formula & system & functional & remark & result \\
\hline
the reaction MoOCl4* → MoOCl3* + Cl* on Mo(321) precovered with 5.4 Si per nm² & 1.11 nm² cell & r2SCAN+rVV10//rev-vdW-DF2 & the same calculation in rev-vdW-DF2 missed its lab check on clean surfaces' barriers; further bonds break past the saddle & E$_{TS}$ − E(gas-phase reactant) -4.64 eV; transition-state destabilisation relative to the clean surface, both energies referenced to the gas (positive = less stable) 2.89 eV \\
reaction Ir(EtCp)(cod)* → Ir(EtCp)* + cod* on Ir(111) precovered with 3.7 CO per nm² & 1.61 nm² cell, cod: 1,5-cyclooctadiene & RPBE//rev-vdW-DF2 & the barrier may be too high, as the path starts above the reactants' lowest state; a lower path, on which other bonds change too, may exist; DFT didn't follow the whole path & E$_{TS}$ − E(gas-phase reactant) 3.38 eV \\
decomposition of surface-bound HCHO to surface-bound HCO and H on Rh(111) with 11.9 coadsorbed F atoms per nm² & slab cell with a surface area of 1.01 nm² & rev-vdW-DF2 & this method missed its lab check on clean surfaces' barriers; the barrier may be too high, as the path starts above the reactants' lowest state; any barrier to entering the layer is left out; only an estimate, as no saddle converged & E$_{TS}$ − E(gas-phase reactant) 0.17 eV \\
reaction Ru(Me-amd)2(CO)2* → Ru(Me-amd)2(CO)* + CO* on Ru(0001) precovered with 10.1 H per nm² & 1.59 nm² cell, Me-amd: N,N'-dimethylacetamidinate & RPBE//rev-vdW-DF2 & the search may have missed a lower arrangement of the layer & E$_{TS}$ − E(gas-phase reactant) 0.90 eV \\
the reaction CoCl2* → CoCl* + Cl* on Si-terminated CoSi2(111) precovered with 5.4 CH3 per nm² & 1.12 nm² cell & rev-vdW-DF2 & this method missed its lab check on clean surfaces' barriers; the saddle has no imaginary mode on a rigid slab; the surface itself rearranges & E$_{TS}$ − E(gas-phase reactant) -3.43 eV; transition-state destabilisation relative to the clean surface, both energies referenced to the gas (positive = less stable) -0.12 eV \\
the reaction SiH2I2* → SiH2I* + I* on Si-terminated tetragonal MoSi2(112) precovered with 9.7 CO per nm² & 1.24 nm² cell & optB88-vdW//rev-vdW-DF2 & the same calculation in rev-vdW-DF2 missed its lab check on clean surfaces' barriers; the layer has a lower arrangement that the search missed; the barrier may be too high, as the path starts above the reactants' lowest state; the surface itself rearranges; counts from the reactant's rearranged layer; the top may be too high, as its layer is in a higher form than the reactant's; may include a further rebuilding of the surface & E$_{TS}$ − E(gas-phase reactant) 1.22 eV \\
the reaction Ti(N(CH3)2)2Cl2* → Ti(CH3NCH2)(N(CH3)2)Cl2* + H* on Al-terminated Al3Ti(110) precovered with 2.9 N(CH3)2 per nm² & 1.4 nm² cell & rev-vdW-DF2 & this method missed its lab check on clean surfaces' barriers; the program warned about an electronic state; the layer rearranges into a higher form than its reference, and a lower one may exist & E$_{TS}$ − E(gas-phase reactant) 0.72 eV; transition-state destabilisation relative to the clean surface, both energies referenced to the gas (positive = less stable) 1.29 eV \\
the reaction Si2H6* → 2 SiH3* on Ni/Si-terminated NiSi(010) (axes b < a < c) & - & optB88-vdW//rev-vdW-DF2 & the same calculation in rev-vdW-DF2 missed its lab check & E$_{TS}$ − E(gas-phase reactant) -0.98 eV \\
Al(C$_{2}$H$_{5}$)$_{3}$* → Al(C$_{2}$H$_{5}$)$_{2}$* + C$_{2}$H$_{5}$* on the (111) face of Al$_{3}$Sc, Al/Sc-terminated, with 2.5 acac nm⁻² preadsorbed & 2.03 nm² cell, acac: acetylacetonate & rev-vdW-DF2 & this method missed its lab check on clean surfaces' barriers; the layer rearranges into a higher form than its reference, and a lower one may exist; any barrier to entering the layer is left out & E$_{TS}$ − E(gas-phase reactant) -0.58 eV \\
the reaction AlI3* → AlI2* + I* on Al-terminated θ-CuAl2(001) precovered with 2.2 Me-amd per nm² & 1.83 nm² cell, Me-amd: N,N'-dimethylacetamidinate & optB88-vdW//rev-vdW-DF2 & the same calculation in rev-vdW-DF2 missed its lab check on clean surfaces' barriers; the layer has a lower arrangement that the search missed; the layer rearranges into a higher form than its reference, and a lower one may exist & E$_{TS}$ − E(gas-phase reactant) -2.33 eV \\
the reaction H2* → 2 H* on Al/Ni-terminated NiAl(110) precovered with 4.3 N(CH3)2 per nm² & 0.94 nm² cell & optB88-vdW//rev-vdW-DF2 & the same calculation in rev-vdW-DF2 missed its lab check on clean surfaces' barriers; the barrier may be far too high, as the path may not begin at the reactant's lowest pose; any barrier to entering the layer is left out & E$_{TS}$ − E(gas-phase reactant) 0.35 eV \\
the reaction NbF5* → NbF4* + F* on Si-terminated NbSi2(10-12) precovered with 3.3 N(CH3)2 per nm² & 1.53 nm² cell & RPBE//rev-vdW-DF2 & the surface itself rearranges; the search may have missed a lower arrangement of the layer; the top lies below the separated reactants or products & E$_{TS}$ − E(gas-phase reactant) 0.84 eV; transition-state destabilisation relative to the clean surface, both energies referenced to the gas (positive = less stable) 0.21 eV \\
reaction RuCp2* → Ru(Cp)* + (Cp)* on Al-terminated RuAl(100) precovered with 3.1 CH3CH(CH2)CH3 per nm² & slab cell with a surface area of 1.61 nm² & RPBE//rev-vdW-DF2 & DFT didn't follow the whole path & E$_{TS}$ − E(gas-phase reactant) 4.40 eV \\
the reaction Co(acac)3* → Co(acac)2* + acac* on Co/Si-terminated CoSi(100) precovered with 14.1 Si per nm² & 1.56 nm² cell, acac: acetylacetonate & RPBE//rev-vdW-DF2 & the top lies below the separated reactants or products & E$_{TS}$ − E(gas-phase reactant) 1.40 eV \\
Al(CH$_{3}$)$_{2}$Cl* → Al(CH$_{3}$)$_{2}$* + Cl* on Al/Co-terminated CoAl(110) with 6.6 preadsorbed CO per nm² & slab cell with a surface area of 0.91 nm² & rev-vdW-DF2 & this method missed its lab check on clean surfaces' barriers; any barrier to entering the layer is left out & E$_{TS}$ − E(gas-phase reactant) -0.39 eV \\
the reaction Ti(N(CH3)2)3(Cp)* → Ti(N(CH3)2)2(Cp)* + N(CH3)2* on Si-terminated C54-TiSi2(111) precovered with 13.2 H per nm² & 1.82 nm² cell & r2SCAN+rVV10//rev-vdW-DF2 & the same calculation in rev-vdW-DF2 missed its lab check on clean surfaces' barriers; the surface itself rearranges; counts from the reactant's rearranged layer; the top may be too high, as its layer is in a higher form than the reactant's; the search may have missed a lower arrangement of the layer; may include a further rebuilding of the surface & E$_{TS}$ − E(gas-phase reactant) 0.19 eV \\
reaction SiH3N(CH3)2* → SiH2N(CH3)2* + H* on Si-terminated PtSi(011) (axes b < a < c) precovered with 3.8 CH3 per nm² & slab cell with a surface area of 1.58 nm² & r2SCAN+rVV10//rev-vdW-DF2 & the same calculation in rev-vdW-DF2 missed its lab check on clean surfaces' barriers; any barrier to entering the layer is left out & E$_{TS}$ − E(gas-phase reactant) -0.84 eV \\
SiCl$_{4}$(a) → SiCl$_{3}$(a) + Cl(a) on Si-terminated Mo$_{3}$Si(110) predosed to a coverage of 8.9 C atoms/nm² & slab cell with a surface area of 1.35 nm² & RPBE//rev-vdW-DF2 & the surface itself rearranges; may include a further rebuilding of the surface; a lower path may have been missed & E$_{TS}$ − E(gas-phase reactant) 1.12 eV \\
TaF$_{5}$(a) → TaF$_{4}$(a) + F(a) on Al-terminated Al$_{3}$Ta(110) predosed to a coverage of 17.9 Ta atoms/nm² & slab cell with a surface area of 1.4 nm² & r2SCAN+rVV10//rev-vdW-DF2 & the same calculation in rev-vdW-DF2 missed its lab check on clean surfaces' barriers & E$_{TS}$ − E(gas-phase reactant) -5.21 eV; transition-state destabilisation relative to the clean surface, both energies referenced to the gas (positive = less stable) -2.78 eV \\
reaction HI* → H* + I* on Al-terminated γ-TiAl(110) precovered with 7.3 I per nm² & slab cell with a surface area of 1.37 nm² & optB88-vdW//rev-vdW-DF2 & the same calculation in rev-vdW-DF2 missed its lab check on clean surfaces' barriers; the layer has a lower arrangement that the search missed; the surface itself rearranges; counts from the reactant's rearranged layer; the search may have missed a lower arrangement of the layer; may include a further rebuilding of the surface & E$_{TS}$ − E(gas-phase reactant) 0.08 eV \\